DFT results

formula	symmetry	case	method	remark	result
AlSCl	-	neutral Cl on the S site in a sheet, 36 atoms per supercell	GGA-PBEsol	doubtful	total spin moment m_s of the cell 0.500 μB; highest spin moment of any atom 0.010 μB
ZrTa2Ir2Ga2 (10-11)	R-3m	film 11.1 angstroms in thickness	HISS	-	theoretical VBM–CBM gap 0.00 eV
Y5ScCu4 (110)	P4/mmm	film 4.8 angstroms in thickness	HISS	doubtful: it includes the strain energy of another functional's geometry	surface energy per unit area 1.02 J m-2
BaIr	R-3m	-	DFT-LDA	-	net magnetic moment μ 0.00 μB/atom
Sc2C	P-3m1	substitutional Na impurity at the Sc site, 1/18 substitution	r2SCAN+SOC	-	ΔE_sub 2.37 eV
Sc6PtCu5	Cmmm	(010) surface, 20.5 Å film	GGA-PBEsol	-	work function 3.55 eV
Cd3ZnS3Te (010)	Cm	film 10.3 angstroms in thickness	r2SCAN+SOC	doubtful: it includes the strain energy of another functional's geometry	surface energy per unit area 0.26 J m-2
Y2ScAu (100)	Imm2	film 3.6 angstroms in thickness	SCAN+rVV10	-	near-Fermi-level density of states (DOS, window half-width ≈ 0.2 eV) 1.809 states/eV per atom
Pd3Ag2Hg2	C2/c	-	r²SCAN	-	average distance from Ag to its 12 nearest neighbors 2.909 Å; average distance from Hg to its 12 nearest neighbors 2.915 Å
HfTa2TiSe8	-	sheet	HISS	doubtful: the cell's symmetry or starting geometry may have kept it from a lower structure	near-Fermi-level density of states (DOS, window half-width ≈ 0.4 eV) 0.295 states/eV per atom
La3ScAl4O12	Im-3m	-	MACE-MPA-0 (machine-learned potential)	-	E_f -3.34 eV atom⁻¹
BaZnTiSe4	P4/nbm	(100) surface, 16.3 Å film	HSE	-	IP 6.41 eV
MnTi2S4	C2/m	-	HSE	doubtful	net magnetic moment μ 0.43 μB/atom
Mg6Pd8SbAs	P2/m	-	PET-OMAD-S (machine-learned potential)	-	E_f -0.65 eV atom⁻¹
ordered AlP0.5As0.5	R3m	-	optB88-vdW	-	theoretical largest energy gap near the Fermi level 1.399 eV; theoretical electronic gap between occupied and empty levels 1.399 eV
SrMg2Rh	R3m	neutral Rh on the Mg site (site 2 of 2), 32 atoms per supercell, pure elements as reference	PET-OMAD-S (machine-learned potential)	-	formation enthalpy 0.31 eV
CaIn2Ga2	I4/mmm	neutral Ca self-interstitial, 25 atoms per supercell, pure elements as reference	PET-MAD-S 1.6 (machine-learned potential)	-	formation enthalpy 1.38 eV
YRuZn2 (100)	I4/mmm	film 4.0 angstroms in thickness	HSE	-	work function 2.61 eV
GaGe2Sb (110)	I-42d	film 10.4 angstroms in thickness	HSE	doubtful: it includes the strain energy of another functional's geometry	surface energy per unit area 0.78 J m-2
Pt4SSe4Te3	Cm	neutral S on the Pt site (next to 5 Se and 1 Te), 24 atoms per supercell	r2SCAN+rVV10	-	near-Fermi-level density of states (DOS, window half-width ≈ 0.4 eV) 0.260 states/eV per atom
Pd2Ni (100)	I4/mmm	film 6.8 angstroms in thickness	DFT-LDA	-	near-Fermi-level density of states (DOS, window half-width ≈ 0.2 eV) 1.920 states/eV per atom; degree of spin polarisation around E_F -64.53 %; highest spin moment of any atom 0.923 μB
Hf2Ti2S5Se3	Pm	neutral S vacancy (site 2 of 5), 24-atom cell	r2SCAN+D3(BJ)	-	theoretical electronic gap between occupied and empty levels 0.000 eV
CsClF6	R-3m	(11-20) surface, 14.3 Å film	HSE	-	theoretical E_g^dir 4.104 eV
PuIn3	Pm-3m	neutral In on the Pu site, 32 atoms per supercell	GGA-PBEsol	-	average displacement of first-nearest-neighbor atoms away from the defect site -0.002 Å; maximum host-atom displacement Δr_max 0.002 Å
beta-Si3N4	P63/m	Ag substituting for Si, 1 in 18	r²SCAN	-	cell length a 7.648 Å; cell length c 2.939 Å; doped-site bond distance d_avg, averaged over the 4 nearest neighbours 2.032 Å; ΔV_atom/V_atom 2.839 %
VSnS4	P2/c	two-dimensional structure, thickness of 2 layers	HSE06+D3(BJ)	-	net magnetic moment μ 0.17 μB/atom
ordered Sn0.25Si0.75O2	Immm	-	GGA-PBEsol	-	average distance from Sn to its 6 nearest neighbors 1.998 Å
ScAl2 (10-10)	P6_3/mmc	film 4.6 angstroms in thickness	r²SCAN	-	surface energy per unit area 1.36 J m-2
KHI2	I4/mcm	-	r²SCAN	-	theoretical VBM–CBM gap 4.20 eV
Ru2Co3Ni2	R3m	(11-20) surface, 6.4 Å film	GGA-PBEsol	-	net magnetic moment μ 0.88 μB/atom
antifluorite K2Po (111)	-	film 14.3 angstroms in thickness	r²SCAN	-	IP 3.60 eV
HfSn3Se8	P-1	substitutional Sb impurity at the Se site (site 1 of 4), 1/16 substitution	vdW-DF-cx	doubtful: it includes the strain energy of another functional's geometry	ΔE_sub 1.41 eV